First-principles data

compound, space group, method, result
potassium lithium beryllium telluride KLiBeTe2, "I-4m2, no. 119", r2SCAN+rVV10, D_calc 3.99 g/cm3; E_compound − E_competing phases 49 meV/atom; cohesive energy 3.18 eV/atom
calcium magnesium oxide, "R-3m, no. 166", DFT-r2SCAN, volume per atom 11.5 Å³/atom
Ba6NiCd2 intermetallic, "I4/m, no. 87", DFT-r2SCAN, formation energy per atom -0.07 eV/atom
TaIrZn intermetallic, "P63/mmc, no. 194", DFT-PBE, D_calc 15.87 g/cm3; cohesive energy 5.87 eV/atom; N(E_F) 0.49 per eV per atom